First-principles data

crystal & system & theory & remark & change in transition-state energy from the clean surface, with both energies relative to the gas [eV] \\
\hline
reaction Rh(C2H4)2(acac)* → Rh(C2H4)2* + acac* on Rh(211) precovered with 5.6 Al per nm² & 1.78 nm² cell, acac: acetylacetonate & rev-vdW-DF2 & this method missed its lab check on clean surfaces' barriers; it binds differently on the clean surface & -0.28 \\